First-principles data

Crystal	Space group	Case	measured	Functional	Remark	Result
InSbSe2Te	R3m	-	-	PET-OMat-S+D3(BJ) (machine-learned potential)	-	ΔEf -0.29 eV/atom
YScO3	P2/m	+1% biaxial strain in the (001) plane	YScO3 (amorphous): band gap = 6.0 eV (film)	DFT (PBE)	-	theoretical energy gap 3.46 eV
Ge2SnTiO6	P4mm	-	-	PBE0	-	theoretical smallest valence-to-conduction band gap at the same k-point 4.363 eV
WPbLi2O6	P4/m	-	-	PBE+U	-	V/N 12.4 Å^3/atom
CoFe2Mn	P-6m2	-	-	MEAM (force field)	-	V/N 11.7 Å^3/atom
LiSbS2	R-3m	+2% strain along [11-20], no Poisson relaxation	-	PBE0@PBE	-	theoretical energy gap 1.97 eV
vacancy-ordered double perovskite cesium hexachlorostannate(IV)	-	-	a = 10.37 Å (K2PtCl6 type (J1_1))	DFT (PBE)	-	mass density 3.201 g/cm^3; mean distance to the closest neighbouring atom 2.772 Å; lattice parameter a 10.74 Å; average nearest-neighbor distance at the 6-coordinate Sn site 2.478 Å
TaHfC2	Cm	ε_biax = -3% in the (001) plane	-	r2SCAN meta-GGA	-	average DOS within approximately ±0.4 eV of the Fermi level 0.233 states/eV per atom; mean in-plane stress σ∥ (positive = tensile) -23.26 GPa
AlNbO4 (aluminium niobate)	P21	-	-	DFT (PBEsol)	-	theoretical energy gap 2.57 eV
zinc-blende CdS	F-43m	at 3 GPa	CdS (cubic, F-43m) at ambient pressure: density = 4.82 g/cm³	DFT (PBE)	-	mass density 4.830 g/cm^3; mean distance to the closest neighbouring atom 2.527 Å; d_min(Cd–any atom) 2.527 Å
TiFe2SrO6	P4/mmm	-	-	CHGNet 0.3.0 (machine-learned potential)	without LO-TO splitting	highest optical phonon frequency at Γ 723 1/cm
2H-SiC	P63mc	+1% uniaxial strain along [0001], other dimensions held	-	MACE-MPA-0+D3(BJ) (machine-learned potential)	-	strain energy per atom 1.923 meV/atom; uniaxial stress (tension positive) 5.800 GPa